Relaxed structures from a DFT study of interstitial Cu near the interface of SiO2 on Si3N4

They can include metastable forms and reference structures, such as a clean host or a free molecule. Learned potentials proposed many of the starting structures, and made any amorphous part.

A periodic cell (CuH11N81O75Si97, charge +1), relaxed in r2SCAN:
265
Lattice="11.3 0 0 0 11.3 0 0.0291 0.0511 25.4063" pbc="T T T"
O 6.115 10.158 0.079
Si 6.82 8.673 0.235
Si 3.117 9.63 0.294
O 10.523 10.597 0.281
O 8.943 5.914 0.378
N 1.785 6.47 0.364
N 10.643 7.859 0.378
Si 9.55 2.199 0.761
O 4.982 5.93 0.793
N 4.147 8.349 0.799
N 1.596 9.233 0.875
Si 2.052 1.165 1.038
Si 6.12 4.802 1.086
N 3.474 11.212 1.084
N 8.146 3.005 1.249
Si 5.373 10.971 1.221
O 10.808 3.098 1.281
Si 3.488 3.814 1.385
Si 9.935 6.674 1.433
N 6.144 1.061 1.58
O 2.83 2.376 1.72
N 9.209 0.8 1.825
N 5.099 3.56 1.788
N 6.603 7.981 1.817
N 11.164 5.519 1.916
Si 10.633 11.1 1.855
Si 1.511 6.138 2.013
N 0.784 0.779 2.125
Si 7.69 1.525 2.079
N 2.594 4.871 2.335
N 7.122 5.277 2.404
Si 5.003 8.383 2.358
Si 1.27 9.15 2.6
Si 10.88 3.994 2.712
N 5.098 10.065 2.665
Si 5.465 2.163 2.764
Si 7.955 3.836 2.788
N 10.957 9.738 2.827
N 9.137 7.157 2.892
Si 7.397 6.921 2.954
H 10.225 9.07 3.042
Si 3.731 10.983 3.049
N 1.525 7.527 3.064
N 7.026 2.479 3.43
H 3.5 7.083 3.547
N 0.845 3.299 3.623
N 9.464 3.737 3.605
N 2.37 10.111 3.56
N 4.317 1.216 3.704
N 4.401 7.511 3.701
Si 0.764 1.582 3.772
Si 2.25 4.235 3.902
H 9.778 1.791 4.07
N 10.502 1.137 4.337
Si 9.732 6.74 4.541
N 6.812 7.313 4.552
N 2.435 5.681 4.725
N 11.222 6.219 4.797
Si 1.368 6.958 4.791
N 1.972 1.075 4.9
N 3.334 3.498 5.006
N 8.508 5.52 5.036
Si 3.499 1.85 5.169
H 7.473 2.446 5.192
Si 5.248 7.179 5.172
Si 1.907 10.654 5.167
Si 9.141 3.996 5.365
N 0.34 10.338 5.684
Si 10.309 0.261 5.758
N 9.187 7.8 5.817
N 8.146 2.704 5.919
Si 7.808 6.78 5.879
Si 3.314 4.984 5.958
N 4.888 5.63 6.011
H 10.93 5.004 6.237
N 1.99 7.724 6.239
N 3.151 10.142 6.241
N 8.938 10.668 6.274
H 5.61 10.684 6.409
N 10.299 4.254 6.545
N 5.132 8.259 6.562
N 4.204 1.537 6.703
Si 3.442 8.526 6.846
Si 9.288 9.058 6.899
Si 4.345 11.135 6.981
N 10.785 0.852 7.265
N 2.328 5.178 7.386
Si 5.828 5.249 7.43
N 7.045 6.517 7.371
Si 0.36 10.614 7.394
Si 7.536 2.487 7.516
N 6.117 3.527 7.624
Si 1.9 6.807 7.763
N 7.732 9.162 7.787
Si 8.022 10.896 7.764
N 6.841 0.875 7.912
Si 6.394 8.107 7.867
N 10.761 9.267 7.961
N 1.658 0.178 8.136
Si 4.731 2.553 8.109
N 0.653 3.143 8.238
Si 10.328 3.799 8.162
Si 0.572 1.484 8.389
N 3.243 7.689 8.369
N 8.993 2.725 8.467
Si 2.007 4.058 8.634
N 4.264 10.839 8.701
N 3.32 3.089 8.894
N 4.96 5.52 8.861
N 0.644 6.959 8.947
Si 5.715 0.37 9.248
N 8.93 11.192 9.189
Si 0.262 8.599 9.309
Si 2.629 10.956 9.435
N 10.273 4.869 9.51
Si 4.364 6.992 9.472
N 5.691 8.116 9.482
Si 9.445 1.498 9.591
H 5.339 4.955 9.614
N 5.148 1.858 9.724
N 1.718 9.544 9.871
N 11.13 1.283 9.959
H 9.402 4.847 10.021
N 1.742 4.817 10.167
Si 0.283 5.734 10.187
N 6.522 10.643 10.3
Si 3.608 2.288 10.429
N 2.453 0.983 10.663
Si 8.106 11.19 10.68
N 10.925 8.681 10.898
Si 5.923 9.13 10.851
N 8.475 1.6 10.984
H 8.818 7.037 11.039
N 3.908 6.474 11.056
Si 0.683 0.866 11.369
Si 2.956 5.008 11.362
Si 1.198 9.209 11.471
N 3.694 3.461 11.729
N 11.191 6.238 11.826
Si 9.995 7.528 11.767
O 7.096 8.745 11.943
N 4.513 9.168 11.914
N 8.749 10.773 12.241
Si 3.795 7.635 12.325
N 0.974 10.679 12.277
N 2.063 8.006 12.401
Si 9.114 1.191 12.498
N 10.821 1.609 12.599
O 2.253 5.401 12.788
Si 1.173 6.602 12.93
O 5.625 4.734 12.955
Si 7.484 9.948 13.011
N 6.127 11.067 13.042
Si 4.548 3.53 13.276
N 9.642 8.146 13.327
Si 4.65 10.244 13.316
H 10.22 8.957 13.53
O 3.296 11.121 13.52
O 5.427 2.237 13.621
O 8.07 1.654 13.68
N 4.675 7.055 13.772
Si 1.733 10.747 13.799
Si 6.025 5.96 13.932
O 7.476 6.745 13.914
Si 6.541 1.15 13.969
Si 0.141 1.886 14.145
O 1.195 3.099 14.237
O 0.857 6.871 14.514
Si 8.44 7.935 14.527
O 0.964 0.575 14.63
O 3.619 3.737 14.64
O 1.534 9.426 14.682
N 7.611 9.445 14.662
N 4.882 9.554 14.908
O 10.267 2.135 15.212
O 6.198 5.162 15.349
Si 4.538 7.928 15.259
Si 2.269 3.289 15.449
O 6.434 0.534 15.486
Si 1.547 8.015 15.453
Si 6.324 10.194 15.639
O 3.067 7.64 15.849
O 9.142 7.746 15.972
O 2.45 1.868 16.277
O 5.65 7.413 16.356
O 1.561 4.357 16.505
Si 6.338 5.977 16.733
Si 10.258 1.96 16.809
O 10.528 5.777 16.871
O 0.82 8.227 16.877
O 8.773 1.514 17.203
Si 9.314 6.774 17.245
O 0.104 0.934 17.282
O 6.194 9.97 17.257
Si 1.711 0.879 17.385
Si 0.228 4.638 17.427
O 7.835 6.089 17.355
O 10.595 3.338 17.55
O 1.996 10.555 17.5
O 5.47 5.152 17.785
Si 1.222 9.237 18.09
O 4.669 2.799 18.422
Si 7.978 1.798 18.566
O 7.273 3.258 18.575
Si 5.852 10.77 18.625
Si 5.8 3.913 18.748
O 9.669 7.5 18.671
O 11.101 9.703 18.731
O 4.393 0.157 18.772
O 6.851 0.703 18.766
O 2.261 1.55 18.765
O 0.597 5.037 18.946
Si 3.826 1.627 19.158
O 2.068 8.359 19.203
Si 9.986 8.843 19.53
O 9.032 1.571 19.771
O 8.578 9.595 19.781
O 6.039 9.829 19.946
O 5.739 4.589 20.216
O 3.816 6.518 20.219
Si 0.745 4.922 20.539
Si 2.486 7.43 20.476
O 3.913 2.064 20.722
O 1.822 3.747 20.818
Si 7.379 9.839 20.856
O 1.313 6.393 20.975
O 10.614 8.732 21.043
Si 4.825 5.583 21.096
Si 8.958 0.991 21.272
O 10.677 4.488 21.37
O 7.668 11.313 21.528
O 10.245 0.069 21.602
Si 3.145 3.202 21.563
O 2.866 8.422 21.723
O 3.983 4.521 22.008
O 5.763 6.527 21.996
O 7.286 8.694 22.01
O 8.973 2.373 22.147
Si 10.818 9.95 22.115
O 1.095 10.252 22.384
Si 10.079 3.494 22.527
O 2.713 2.444 22.918
Si 6.806 7.392 22.858
Si 2.148 9.168 22.944
O 11.311 2.61 23.113
O 8.078 6.444 23.255
O 10.083 9.451 23.468
Si 1.442 2.818 23.795
O 9.425 4.337 23.796
O 1.242 8.105 23.781
O 1.397 4.545 23.893
O 3.669 6.511 24.007
O 3.165 9.806 24.066
Si 8.296 5.356 24.439
N 6.113 7.786 24.387
Si 2.566 5.481 24.64
H 9.776 1.839 24.788
O 1.531 1.754 25.024
O 6.883 4.756 24.996
Si 4.709 7.154 25.115
Si 9.918 9.3 25.058
O 3.363 4.197 25.227
Cu 11.226 4.696 25.317
Si 1.005 7.955 25.367
O 8.378 9.045 25.375

A periodic cell (CuH11N81O75Si97, charge -1), relaxed in r2SCAN:
265
Lattice="11.3 0 0 0 11.3 0 0.0291 0.0511 25.4063" pbc="T T T"
O 8.398 9.039 0.05
O 6.167 10.178 0.109
N 1.832 6.536 0.349
Si 6.877 8.7 0.273
Si 3.133 9.636 0.303
O 10.547 10.597 0.333
O 9.017 5.844 0.382
N 10.655 7.863 0.418
Si 9.574 2.191 0.78
O 5.036 6.002 0.793
N 4.207 8.412 0.831
Si 2.011 1.041 0.945
N 1.618 9.257 0.906
Si 6.11 4.82 1.042
Si 3.427 3.851 1.131
N 3.507 11.182 1.13
N 8.157 2.992 1.24
Si 5.394 10.972 1.24
O 2.759 2.393 1.335
O 10.803 3.024 1.384
Si 9.991 6.619 1.43
N 6.139 1.086 1.544
N 5.042 3.57 1.643
N 9.197 0.782 1.864
N 6.643 8.014 1.856
Si 10.64 11.099 1.898
N 11.219 5.521 1.976
Si 1.556 6.123 1.955
Si 7.682 1.528 2.073
N 0.816 0.758 2.165
N 2.642 4.845 2.265
N 7.111 5.269 2.388
Si 5.047 8.43 2.385
Si 1.287 9.146 2.612
Si 5.426 2.222 2.665
Si 10.913 3.987 2.697
N 5.147 10.107 2.724
Si 7.963 3.837 2.757
Si 7.416 6.902 2.942
N 9.159 7.111 2.896
N 10.972 9.73 2.871
H 10.246 9.033 3.011
Si 3.728 10.998 3.008
N 1.551 7.516 3.064
N 6.976 2.518 3.399
H 3.464 7.226 3.535
N 4.252 1.283 3.614
N 0.891 3.302 3.624
N 9.469 3.752 3.603
N 2.393 10.107 3.579
N 4.406 7.549 3.708
Si 0.793 1.591 3.762
Si 2.314 4.231 3.825
H 9.798 1.796 4.046
N 10.526 1.164 4.353
Si 9.742 6.739 4.545
N 6.81 7.284 4.548
N 2.44 5.667 4.686
Si 1.385 6.954 4.763
N 1.981 1.08 4.929
N 11.225 6.277 4.916
N 3.375 3.507 4.984
Si 3.512 1.86 5.131
N 8.527 5.521 5.074
H 7.453 2.463 5.172
Si 5.247 7.181 5.16
Si 1.922 10.661 5.163
Si 9.147 3.985 5.34
N 0.352 10.348 5.693
Si 10.323 0.275 5.753
N 9.158 7.827 5.802
N 8.135 2.7 5.903
Si 3.308 4.982 5.925
Si 7.805 6.78 5.876
N 4.876 5.645 6.019
H 10.937 4.983 6.2
N 2.033 7.711 6.222
N 3.151 10.144 6.263
N 8.947 10.683 6.281
H 5.615 10.684 6.423
N 10.325 4.211 6.515
N 5.148 8.265 6.565
N 4.216 1.54 6.686
Si 3.458 8.527 6.84
Si 9.285 9.066 6.888
Si 4.345 11.142 6.978
N 10.785 0.854 7.278
N 2.331 5.175 7.372
Si 5.824 5.257 7.423
N 7.046 6.52 7.378
Si 0.366 10.619 7.393
Si 7.537 2.493 7.499
N 6.118 3.533 7.622
Si 1.913 6.807 7.74
N 7.736 9.173 7.797
Si 8.029 10.902 7.764
N 6.848 0.88 7.919
Si 6.4 8.111 7.859
N 10.764 9.273 7.964
N 1.661 0.182 8.146
Si 4.734 2.553 8.091
Si 10.335 3.797 8.135
N 0.658 3.142 8.249
Si 0.576 1.486 8.39
N 3.251 7.689 8.371
N 8.994 2.729 8.461
Si 2.013 4.062 8.619
N 4.269 10.849 8.707
N 3.322 3.087 8.887
N 4.964 5.517 8.865
N 0.659 6.966 8.941
Si 5.72 0.378 9.247
N 8.932 11.196 9.197
Si 0.268 8.601 9.301
Si 2.636 10.957 9.434
N 10.281 4.873 9.487
Si 4.37 6.991 9.468
N 5.699 8.114 9.485
Si 9.449 1.503 9.584
H 5.351 4.953 9.614
N 5.152 1.866 9.723
N 1.724 9.545 9.872
N 11.133 1.286 9.963
H 9.393 4.889 9.968
N 1.745 4.821 10.159
Si 0.288 5.74 10.17
N 6.523 10.65 10.308
Si 3.609 2.288 10.42
N 2.457 0.982 10.668
Si 8.108 11.198 10.685
Si 5.934 9.128 10.848
N 10.928 8.68 10.897
N 8.483 1.607 10.984
H 8.819 7.04 11.036
N 3.914 6.466 11.057
Si 0.686 0.865 11.369
Si 2.953 5.006 11.357
Si 1.201 9.207 11.467
N 3.678 3.455 11.732
N 11.192 6.239 11.82
Si 9.996 7.529 11.767
O 7.108 8.75 11.945
N 4.526 9.15 11.914
Si 3.8 7.624 12.325
N 0.978 10.675 12.277
N 8.747 10.784 12.253
N 2.068 8.002 12.395
Si 9.112 1.202 12.503
N 10.828 1.605 12.602
O 2.246 5.397 12.784
Si 1.173 6.604 12.928
O 5.599 4.711 12.981
Si 7.489 9.947 13.024
N 6.128 11.059 13.042
Si 4.507 3.515 13.292
N 9.624 8.138 13.331
Si 4.661 10.224 13.311
O 3.316 11.109 13.498
O 5.385 2.217 13.634
H 10.219 8.931 13.554
O 8.035 1.678 13.656
N 4.669 7.039 13.779
Si 1.756 10.741 13.789
O 7.46 6.732 13.918
Si 6.522 1.147 13.966
Si 6.012 5.94 13.951
Si 0.129 1.856 14.162
O 1.092 3.134 14.341
O 0.854 6.884 14.51
Si 8.422 7.923 14.54
O 1.036 0.595 14.615
O 3.561 3.713 14.644
O 1.552 9.425 14.676
N 7.597 9.439 14.678
N 4.876 9.535 14.904
O 10.198 1.931 15.182
Si 4.536 7.911 15.269
O 6.194 5.143 15.365
O 6.423 0.53 15.482
Si 2.224 3.306 15.509
Si 1.546 8.021 15.465
Si 6.295 10.193 15.662
O 3.064 7.625 15.851
O 9.122 7.727 15.98
O 2.415 1.896 16.343
O 5.644 7.385 16.365
O 1.57 4.399 16.561
Si 10.207 1.915 16.791
Si 6.327 5.944 16.763
O 10.556 5.825 16.921
O 0.83 8.258 16.884
O 8.721 1.498 17.204
O 0.08 0.954 17.334
Si 9.307 6.777 17.278
O 6.088 9.989 17.271
O 10.516 3.367 17.357
O 7.829 6.073 17.369
Si 1.689 0.904 17.463
Si 0.203 4.628 17.465
O 1.988 10.583 17.519
O 5.449 5.106 17.793
Si 1.252 9.243 18.123
Si 7.933 1.781 18.578
O 4.614 2.795 18.583
O 7.228 3.239 18.597
O 9.644 7.515 18.69
Si 5.784 10.769 18.677
O 6.798 0.691 18.751
O 2.217 1.556 18.849
Si 5.763 3.908 18.826
O 11.127 9.678 18.772
O 4.344 0.168 18.919
O 0.502 4.85 19.01
O 2.164 8.389 19.181
Si 3.76 1.637 19.342
Si 9.987 8.844 19.571
O 9.002 1.524 19.751
O 8.572 9.6 19.767
O 6.031 9.782 19.947
O 5.753 4.636 20.255
O 3.792 6.491 20.347
Si 2.467 7.438 20.497
Si 0.73 4.914 20.623
O 1.195 6.476 20.777
O 3.807 2.041 20.902
O 1.894 3.828 20.861
Si 7.375 9.808 20.858
O 10.584 8.728 21.085
Si 4.824 5.558 21.211
Si 8.909 0.975 21.272
O 10.661 4.433 21.403
O 7.611 11.295 21.509
O 10.179 11.33 21.572
O 2.806 8.453 21.73
Si 3.064 3.213 21.786
O 7.327 8.656 21.999
O 8.876 2.361 22.111
O 4.07 4.456 22.13
O 5.809 6.508 22.057
Si 10.806 9.964 22.144
O 1.083 10.3 22.354
Si 10.097 3.376 22.532
O 11.263 2.31 22.888
Si 6.871 7.369 22.901
Si 2.133 9.229 22.963
O 2.563 2.48 23.105
O 1.49 5.442 23.277
O 8.152 6.429 23.281
O 10.068 9.495 23.504
O 9.407 4.222 23.783
O 1.179 8.249 23.821
Si 1.182 2.508 24.015
O 3.756 6.78 23.981
O 3.187 9.829 24.076
Si 8.367 5.298 24.438
Si 2.551 5.713 24.385
N 6.214 7.819 24.423
H 9.789 1.785 24.82
O 1.455 1.044 24.868
Cu 0.466 4.392 24.866
O 3.374 4.44 25.035
O 6.916 4.765 24.984
Si 4.774 7.234 25.133
Si 9.955 9.308 25.098
Si 1.011 7.981 25.391

A periodic cell (CuH11N81O75Si97, charge +2, net moment 1 μB), relaxed in HSE06:
265
Lattice="11.3 0 0 0 11.3 0 0.0291 0.0511 25.4063" pbc="T T T"
O 8.422 8.854 0.011
O 6.28 10.139 0.134
Cu 0.211 4.796 0.206
O 9.109 5.858 0.347
N 1.631 6.339 0.295
Si 6.871 8.634 0.255
Si 3.224 9.709 0.299
O 10.524 10.61 0.311
N 10.703 7.895 0.435
Si 9.598 2.212 0.663
O 11.109 2.954 0.838
O 5.015 5.9 0.775
N 4.177 8.334 0.825
N 1.688 9.215 0.874
Si 1.2 1.943 1.02
Si 6.162 4.794 1.083
N 3.765 11.132 1.083
N 8.324 3.101 1.299
Si 3.527 3.83 1.297
Si 5.502 10.914 1.282
Si 9.952 6.716 1.443
N 6.272 1.037 1.622
O 2.569 2.551 1.585
N 5.117 3.515 1.726
N 9.262 0.87 1.803
N 6.619 7.959 1.832
Si 10.615 11.125 1.88
N 11.197 5.523 1.981
Si 1.585 6.184 2.021
Si 7.773 1.6 2.087
N 0.662 0.894 2.196
N 2.72 4.955 2.297
N 7.144 5.292 2.419
Si 5.03 8.416 2.392
Si 1.307 9.207 2.574
Si 5.524 2.151 2.734
Si 8.047 3.897 2.82
N 10.984 9.772 2.836
N 5.202 10.058 2.794
N 9.138 7.149 2.91
Si 3.755 11.02 2.888
Si 7.375 6.932 2.979
H 10.264 9.082 3.006
N 1.479 7.555 3.08
N 7.084 2.55 3.409
Si 10.98 4.603 3.502
H 3.653 6.856 3.496
N 2.376 10.192 3.5
N 4.298 1.272 3.617
N 0.888 3.418 3.686
N 9.499 3.842 3.749
N 4.407 7.49 3.701
Si 0.704 1.685 3.837
Si 2.396 4.229 3.835
H 9.732 1.895 4.134
N 10.458 1.26 4.425
Si 9.649 6.726 4.549
N 11.165 6.007 4.585
N 6.822 7.387 4.587
N 2.42 5.661 4.697
Si 1.359 6.918 4.749
N 1.961 1.137 4.882
N 3.432 3.521 4.976
Si 3.525 1.856 5.112
N 8.431 5.563 5.081
Si 1.89 10.71 5.11
H 7.415 2.462 5.219
Si 5.242 7.21 5.184
Si 9.019 4.035 5.485
N 0.322 10.402 5.659
Si 10.277 0.296 5.78
Si 7.784 6.85 5.932
N 9.274 7.768 5.853
N 8.067 2.716 5.965
Si 3.306 4.988 5.959
N 4.865 5.66 6.009
N 1.86 7.688 6.211
N 3.076 10.132 6.224
N 8.916 10.669 6.264
H 10.801 5.076 6.438
H 5.551 10.667 6.4
N 5.065 8.274 6.561
N 4.176 1.527 6.67
N 10.146 4.348 6.68
Si 3.36 8.521 6.813
Si 9.297 9.083 6.907
Si 4.285 11.124 6.967
N 10.736 0.848 7.299
N 2.269 5.16 7.349
Si 5.787 5.26 7.436
N 6.997 6.542 7.39
Si 0.351 10.633 7.378
Si 7.467 2.48 7.563
N 6.061 3.535 7.638
N 7.694 9.149 7.727
Si 7.974 10.89 7.748
Si 1.83 6.782 7.756
N 6.789 0.863 7.904
Si 6.33 8.127 7.868
N 10.761 9.275 7.941
N 1.632 0.202 8.124
Si 4.676 2.539 8.089
N 0.581 3.154 8.251
Si 10.249 3.791 8.266
N 3.168 7.679 8.323
Si 0.532 1.49 8.408
N 8.931 2.702 8.5
Si 1.954 4.057 8.626
N 4.211 10.834 8.684
N 4.896 5.535 8.843
N 3.263 3.08 8.866
N 0.575 6.942 8.93
Si 5.659 0.359 9.234
N 8.876 11.154 9.177
Si 0.238 8.598 9.302
Si 2.586 10.965 9.428
Si 4.302 7.008 9.451
N 5.621 8.137 9.464
Si 9.407 1.447 9.584
N 10.22 4.851 9.602
H 5.258 4.969 9.602
N 5.089 1.849 9.696
N 1.688 9.542 9.853
N 11.088 1.258 9.958
N 1.716 4.835 10.148
H 9.385 4.81 10.168
Si 0.247 5.736 10.21
N 6.47 10.636 10.281
Si 3.56 2.292 10.412
N 2.403 0.991 10.648
Si 8.052 11.169 10.675
N 10.905 8.675 10.887
Si 5.874 9.132 10.851
N 8.438 1.567 10.97
N 3.868 6.487 11.034
H 8.801 7.034 11.034
Si 2.93 5.017 11.348
Si 0.646 0.852 11.369
Si 1.176 9.205 11.461
N 3.671 3.472 11.698
N 11.172 6.25 11.837
Si 9.97 7.533 11.769
O 7.061 8.739 11.915
N 4.477 9.165 11.908
N 8.712 10.752 12.223
Si 3.769 7.633 12.321
N 0.956 10.673 12.263
N 2.041 8.009 12.389
Si 9.083 1.166 12.485
N 10.788 1.589 12.583
O 2.231 5.411 12.77
O 5.599 4.738 12.941
Si 1.157 6.613 12.932
Si 7.448 9.932 12.998
N 6.099 11.056 13.02
Si 4.529 3.529 13.25
N 9.608 8.159 13.318
Si 4.621 10.24 13.309
H 10.184 8.967 13.527
O 3.273 11.122 13.499
O 5.409 2.233 13.574
O 8.042 1.639 13.657
N 4.654 7.054 13.756
Si 1.715 10.747 13.786
Si 6.513 1.143 13.942
Si 6.003 5.959 13.924
O 7.451 6.746 13.906
Si 0.114 1.878 14.127
O 1.167 3.09 14.201
O 0.846 6.885 14.509
Si 8.41 7.938 14.52
O 0.94 0.571 14.609
O 3.592 3.724 14.601
N 7.574 9.441 14.645
O 1.527 9.428 14.665
N 4.855 9.551 14.893
O 10.243 2.13 15.19
Si 4.521 7.925 15.245
O 6.176 5.164 15.339
Si 2.24 3.292 15.41
Si 1.538 8.027 15.449
O 6.401 0.533 15.456
Si 6.293 10.196 15.619
O 3.054 7.638 15.836
O 9.119 7.77 15.96
O 2.418 1.885 16.249
O 5.637 7.413 16.333
O 1.537 4.375 16.448
Si 6.333 5.985 16.717
Si 10.24 1.984 16.789
O 10.516 5.814 16.843
O 0.82 8.255 16.871
O 8.755 1.548 17.183
Si 9.301 6.799 17.231
O 6.167 9.979 17.236
O 0.087 0.971 17.28
O 7.83 6.106 17.332
Si 1.692 0.907 17.37
Si 0.214 4.666 17.374
O 10.576 3.374 17.503
O 1.974 10.587 17.491
O 5.489 5.163 17.787
Si 1.217 9.265 18.081
O 4.691 2.804 18.369
Si 7.975 1.797 18.558
O 7.28 3.259 18.617
Si 5.844 10.775 18.609
O 6.849 0.701 18.74
O 2.271 1.58 18.735
Si 5.806 3.918 18.74
O 9.655 7.519 18.661
O 11.099 9.709 18.736
O 4.392 0.171 18.765
O 0.607 5.064 18.886
Si 3.838 1.65 19.113
O 2.083 8.4 19.186
Si 9.979 8.854 19.529
O 9.044 1.523 19.739
O 8.572 9.597 19.786
O 6.034 9.833 19.927
O 5.702 4.59 20.21
O 3.839 6.577 20.218
Si 0.732 4.966 20.474
Si 2.495 7.472 20.453
O 3.929 2.132 20.664
O 1.803 3.793 20.785
Si 7.365 9.844 20.845
O 1.318 6.424 20.923
O 10.604 8.759 21.049
Si 4.828 5.617 21.082
Si 8.941 0.99 21.252
O 10.649 4.546 21.29
Si 3.145 3.254 21.491
O 7.653 11.316 21.517
O 10.223 0.085 21.648
O 2.856 8.448 21.714
O 3.941 4.583 21.995
O 5.786 6.511 22.012
O 7.272 8.7 22.003
O 8.928 2.411 22.068
Si 10.819 9.966 22.125
Si 10.036 3.535 22.421
O 1.094 10.265 22.407
O 2.711 2.471 22.831
Si 6.822 7.398 22.858
Si 2.175 9.2 22.949
O 11.277 2.637 22.954
O 8.108 6.474 23.275
O 10.112 9.452 23.494
Si 1.396 2.783 23.635
O 9.43 4.338 23.728
O 1.278 8.113 23.787
O 1.363 4.503 23.947
O 3.663 6.579 24.041
O 3.209 9.8 24.062
Si 8.357 5.358 24.419
N 6.144 7.779 24.398
Si 2.617 5.463 24.552
H 9.53 1.81 24.688
O 1.465 1.737 24.865
O 6.967 4.764 25.026
O 3.444 4.222 25.14
Si 4.75 7.171 25.146
Si 9.948 9.306 25.076
Si 1.042 7.993 25.361
